First-principles data

BaNiGe (barium nickel germanide) (Cmce), (0 0 1) face, thickness t = 7.7 Å / optPBE-vdW / DOS within ~0.2 eV of E_F: 0.846 states/eV per atom